Simulation summary

CoCrF₇ [I4̄]
functional: r²SCAN+U+rVV10
net magnetic moment μ: 0.0 μB/atom